Simulation summary

compound	space group	functional	Θ_D (elastic) [K]
orthorhombic Ba₃GaAlSn₂	Imm2	r2SCAN	212.6